Relaxed structures from a DFT study of the gas-phase oxidative addition Ir(hfac)(CO)2 + CH3OH → IrH(CH3O)(hfac)(CO)2; hfac: hexafluoroacetylacetonate

They can include metastable forms and fragments. Learned potentials proposed many of the starting structures.

A free molecule (8 C, 6 F, 5 H, 1 Ir and 5 O atoms, singlet), relaxed in ωB97X-D3(BJ):
25
pbc="F F F"
Ir 0.809 1.299 -0.796
C -1.363 2.437 0.81
H -1.13 3.493 0.567
H -1.841 2.418 1.805
H -2.104 2.075 0.071
O -0.212 1.63 0.862
C 1.731 0.835 -2.412
O 2.238 0.58 -3.395
C 2.053 2.606 -0.301
O 2.777 3.415 0.027
H 0.058 2.415 -1.596
O -0.735 0.014 -1.255
C -1.012 -1.028 -0.588
C -0.284 -1.674 0.403
H -0.709 -2.564 0.858
C 0.999 -1.26 0.812
O 1.663 -0.275 0.428
C 1.764 -2.143 1.829
F 0.983 -3.08 2.388
F 2.776 -2.769 1.202
F 2.277 -1.391 2.808
C -2.369 -1.627 -1.023
F -2.698 -2.724 -0.325
F -3.343 -0.721 -0.855
F -2.326 -1.961 -2.323
